DFT results

PBEsol gives Al2PdNiMg4 in #164 (2 + 2 superlattice) a theoretical band gap of 0.00 eV.